NaH in Fm-3m by DFT-HSE06 => hole Fermi surface complexity factor (HSE06) 8.0, m$_h$* in the lightest direction (HSE06) 1.43 m_0, HSE06 hole effective mass along the heaviest direction 1.43 m_0, assured hole Fermi surface complexity factor (HSE06) 8.0, assured HSE06 hole DOS effective mass 5.73 m_0
indium sulfide InS in Pnnm, orthorhombic by DFT-HSE06 => hole Fermi surface complexity factor (HSE06) 4.5, m$_h$* in the lightest direction (HSE06) 0.31 m_0, HSE06 hole effective mass along the heaviest direction 3.48 m_0, min[E$_{VB1}$(k) − E$_{VB2}$(k)] for the top two valence bands near the VBM (HSE06) 0.40 eV, assured hole Fermi surface complexity factor (HSE06) 4.5, assured HSE06 hole DOS effective mass 1.97 m_0
Zr$_2$Se$_3$S$_3$ in Pm, monoclinic by DFT-HSE06 => hole Fermi surface complexity factor (HSE06) 2.5, m$_h$* in the lightest direction (HSE06) 0.20 m_0, HSE06 hole effective mass along the heaviest direction 4.63 m_0, min[E$_{VB1}$(k) − E$_{VB2}$(k)] for the top two valence bands near the VBM (HSE06) 0.33 eV, assured hole Fermi surface complexity factor (HSE06) 2.5, assured HSE06 hole DOS effective mass 0.91 m_0
ZrNH in F-43m, cubic by DFT-HSE06 => hole Fermi surface complexity factor (HSE06) 12.8, m$_h$* in the lightest direction (HSE06) 0.88 m_0, HSE06 hole effective mass along the heaviest direction 0.88 m_0, assured hole Fermi surface complexity factor (HSE06) 12.8, assured HSE06 hole DOS effective mass 4.83 m_0
LiCa$_2$SbO in P4/mmm, tetragonal by DFT-HSE06 => hole Fermi surface complexity factor (HSE06) 1.9, m$_h$* in the lightest direction (HSE06) 0.07 m_0, HSE06 hole effective mass along the heaviest direction 0.57 m_0, min[E$_{VB1}$(k) − E$_{VB2}$(k)] for the top two valence bands near the VBM (HSE06) 0.50 eV, assured hole Fermi surface complexity factor (HSE06) 1.9, assured HSE06 hole DOS effective mass 0.27 m_0
rhombohedral GeSe by DFT-HSE06 => hole Fermi surface complexity factor (HSE06) 11.8, m$_h$* in the lightest direction (HSE06) 0.21 m_0, HSE06 hole effective mass along the heaviest direction 0.61 m_0, min[E$_{VB1}$(k) − E$_{VB2}$(k)] for the top two valence bands near the VBM (HSE06) 2.22 eV, assured hole Fermi surface complexity factor (HSE06) 11.0, assured HSE06 hole DOS effective mass 1.25 m_0
Cd$_4$OS$_3$ in Pmn2$_1$, orthorhombic by DFT-HSE06 => hole Fermi surface complexity factor (HSE06) 1.3, m$_h$* in the lightest direction (HSE06) 0.62 m_0, HSE06 hole effective mass along the heaviest direction 2.20 m_0, min[E$_{VB1}$(k) − E$_{VB2}$(k)] for the top two valence bands near the VBM (HSE06) 0.02 eV, assured hole Fermi surface complexity factor (HSE06) 1.3, assured HSE06 hole DOS effective mass 1.38 m_0
lithium titanium oxide Li$_2$TiO$_2$ in R3m, rhombohedral by DFT-HSE06 => hole Fermi surface complexity factor (HSE06) 7.0, m$_h$* in the lightest direction (HSE06) 0.63 m_0, assured hole Fermi surface complexity factor (HSE06) 7.0, assured HSE06 hole DOS effective mass 3.41 m_0
calcium gallium nitride CaGa$_2$N$_2$ in R-3m, rhombohedral by DFT-HSE06 => hole Fermi surface complexity factor (HSE06) 2.4, m$_h$* in the lightest direction (HSE06) 0.16 m_0, HSE06 hole effective mass along the heaviest direction 1.70 m_0, min[E$_{VB1}$(k) − E$_{VB2}$(k)] for the top two valence bands near the VBM (HSE06) 1.14 eV, assured hole Fermi surface complexity factor (HSE06) 2.4, assured HSE06 hole DOS effective mass 0.74 m_0
SiSeS in P21/c by DFT-HSE06 => hole Fermi surface complexity factor (HSE06) 5.9, m$_h$* in the lightest direction (HSE06) 2.30 m_0, HSE06 hole effective mass along the heaviest direction 3.64 m_0, min[E$_{VB1}$(k) − E$_{VB2}$(k)] for the top two valence bands near the VBM (HSE06) 0.01 eV, assured hole Fermi surface complexity factor (HSE06) 4.2, assured HSE06 hole DOS effective mass 6.49 m_0
AlSi2P in R3m by DFT-HSE06 => hole Fermi surface complexity factor (HSE06) 2.2, m$_h$* in the lightest direction (HSE06) 0.34 m_0, HSE06 hole effective mass along the heaviest direction 1.86 m_0, min[E$_{VB1}$(k) − E$_{VB2}$(k)] for the top two valence bands near the VBM (HSE06) 0.03 eV, assured hole Fermi surface complexity factor (HSE06) 2.2, assured HSE06 hole DOS effective mass 0.79 m_0
barium tin oxide BaSnO$_2$ in Cc, monoclinic by DFT-HSE06 => hole Fermi surface complexity factor (HSE06) 2.0, m$_h$* in the lightest direction (HSE06) 0.46 m_0, HSE06 hole effective mass along the heaviest direction 1.63 m_0, min[E$_{VB1}$(k) − E$_{VB2}$(k)] for the top two valence bands near the VBM (HSE06) 2.07 eV, assured hole Fermi surface complexity factor (HSE06) 2.0, assured HSE06 hole DOS effective mass 1.07 m_0